DFT results

(100)-oriented CsO3Cl surface (Pmn2_1), slab thickness = 13.1 Å by r2SCAN meta-GGA (remark: doubtful: it includes the strain energy of another functional's geometry) => specific surface energy 0.18 J m-2